Simulation summary

formula  symmetry  system  method  theoretical band gap [eV]  observed
monoclinic Cd₂Pt₆Si  C2/m  -  DFT-PBEsol  0.0  -
PbCdF4  P4/mmm  at 5 GPa  M06-HF  11.8  -
cubic Pt₃Rh  Pm-3m  -1.2% (001) biaxial strain  DFT-PBEsol  0.0  -
trigonal BaO₉Sr₂Ti₃  P-3m1  -  PBEsol+U  2.1  -
tetragonal In₂S₂Se  I4₁md  -  DFT (LDA)  1.6  -
monoclinic C₇H₃F₂N  P2₁/m  external pressure of 3 GPa  GW (G0W0 from PBEsol)  5.5  -
Zr3TaNb8  R3m  on the lattice of Zr3TaCr8  DFT-r2SCAN  0.0  -
rhombohedral ClRb  R3m  -  HISS  6.7  ClRb (Fm-3m): band gap = 8.3 eV
triclinic C₃₂H₃₀O₈S₂  P-1  external pressure of 0.5 GPa  HSE06+D3(BJ)  1.2  -
cubic AgIn₂Sc  Fm-3m  -  DFT (LDA)  0.0  -
CsUO3Br  P21/m  +2% uniaxial strain along [010]  DFT-HSE06  3.5  -
alpha-Bi₂O₅Se  Aem2  +1.5% (010) biaxial strain  HSE06+D3(BJ)  4.2  -